First-principles data

HoNa3Cl6 in P21/c, no. 14 by r2SCAN+rVV10 → Bader partial charge averaged over Na sites 0.89 e, Bader partial charge averaged over Ho sites 2.13 e, Bader partial charge averaged over Cl sites -0.80 e
NpLi2F8 in I4/mmm, no. 139 by r2SCAN+U → Bader partial charge averaged over Li sites 0.94 e, Bader partial charge averaged over Np sites 3.21 e, Bader partial charge averaged over F sites -0.64 e
Mg3Ca3Sr in Cmmm, no. 65 by r2SCAN meta-GGA → Bader partial charge averaged over Sr sites 1.12 e, Bader partial charge averaged over Ca sites 1.10 e, Bader partial charge averaged over Mg sites -1.48 e
Al5Ru6Si in Cmmm, no. 65 by r2SCAN meta-GGA → Bader partial charge averaged over Ru sites -1.85 e, Bader partial charge averaged over Al sites 2.10 e, Bader partial charge averaged over Si sites 0.59 e